LAK on r2SCAN geometries predicts that an O atom (bonded to 1 In, 1 Ga and 1 Zn; 3.34 Å from the defect) at interstitial H (charge +1; as a hydroxyl; nearest metals Ga at 2.3 Å, Ga at 2.6 Å, In at 2.8 Å, In at 3.1 Å and In at 3.1 Å) in a-InGaZnO$_4$ (cooling rate 3 K/ps) (remark: such values missed their lab check; a learned potential made the glass) has an electric quadrupole coupling constant C_Q of the O-17 nucleus of 5.14 MHz.